Simulation summary

scalar-relativistic r2SCAN run on Cl–Zn pair (neutral atoms, isolated), lowest-energy electronic solution found, classical scattering integral over the repulsive part of the pair potential, Zn impact on Cl at rest, energy as E_lab (remark: not checked against measurements) finished: nuclear stopping cross section (at 284 eV) = 412 eV Å², nuclear stopping cross section (at 853 eV) = 727 eV Å², nuclear stopping cross section (at 2844 eV) = 1280 eV Å², nuclear stopping cross section (at 8533 eV) = 1830 eV Å²
scalar-relativistic r2SCAN run on an isolated pair of neutral Ne and Mg atoms, lowest electronic state found, classical scattering by the repulsive part of the potential, Mg striking Ne at rest, by laboratory energy (remark: not checked against measurements) finished: nuclear stopping cross section (at 220 eV) = 248 eV Å², nuclear stopping cross section (at 661 eV) = 379 eV Å², nuclear stopping cross section (at 2204 eV) = 508 eV Å², nuclear stopping cross section (at 6613 eV) = 606 eV Å²
scalar-relativistic r2SCAN run on an isolated pair of neutral Cr and Zn atoms, lowest electronic state found, classical scattering by the repulsive part of the potential, Zn striking Cr at rest, by laboratory energy (remark: not checked against measurements) finished: nuclear stopping cross section (at 226 eV) = 389 eV Å², nuclear stopping cross section (at 677 eV) = 692 eV Å², nuclear stopping cross section (at 2257 eV) = 1200 eV Å², nuclear stopping cross section (at 6772 eV) = 1880 eV Å²
scalar-relativistic r2SCAN run on an isolated pair of neutral Ni and Pd atoms, lowest electronic state found, classical scattering by the repulsive part of the potential, Pd striking Ni at rest, by laboratory energy (remark: not checked against measurements) finished: nuclear stopping cross section (at 281 eV) = 511 eV Å², nuclear stopping cross section (at 844 eV) = 972 eV Å², nuclear stopping cross section (at 2813 eV) = 1810 eV Å², nuclear stopping cross section (at 8439 eV) = 2970 eV Å²
scalar-relativistic r2SCAN run on Sc–Se pair (neutral atoms, isolated), lowest-energy electronic solution found, classical scattering integral over the repulsive part of the pair potential, Sc impact on Se at rest, energy as E_lab (remark: not checked against measurements) finished: nuclear stopping cross section (at 157 eV) = 287 eV Å², nuclear stopping cross section (at 471 eV) = 516 eV Å², nuclear stopping cross section (at 1569 eV) = 845 eV Å², nuclear stopping cross section (at 4708 eV) = 1260 eV Å²
scalar-relativistic r2SCAN run on Co–Ir pair (neutral atoms, isolated), lowest-energy electronic solution found, classical scattering integral over the repulsive part of the pair potential, Co impact on Ir at rest, energy as E_lab (remark: not checked against measurements) finished: nuclear stopping cross section (at 131 eV) = 190 eV Å², nuclear stopping cross section (at 392 eV) = 377 eV Å², nuclear stopping cross section (at 1307 eV) = 740 eV Å², nuclear stopping cross section (at 3920 eV) = 1250 eV Å²
scalar-relativistic r2SCAN run on Ca–Cr pair (neutral atoms, isolated), lowest-energy electronic solution found, classical scattering integral over the repulsive part of the pair potential, Ca impact on Cr at rest, energy as E_lab (remark: not checked against measurements) finished: nuclear stopping cross section (at 177 eV) = 273 eV Å², nuclear stopping cross section (at 531 eV) = 480 eV Å², nuclear stopping cross section (at 1771 eV) = 842 eV Å², nuclear stopping cross section (at 5312 eV) = 1190 eV Å²
scalar-relativistic r2SCAN run on Xe–Os pair (neutral atoms, isolated), lowest-energy electronic solution found, classical scattering integral over the repulsive part of the pair potential, Os impact on Xe at rest, energy as E_lab (remark: not checked against measurements) finished: nuclear stopping cross section (at 245 eV) = 689 eV Å², nuclear stopping cross section (at 735 eV) = 1360 eV Å², nuclear stopping cross section (at 2449 eV) = 2610 eV Å², nuclear stopping cross section (at 7347 eV) = 4400 eV Å²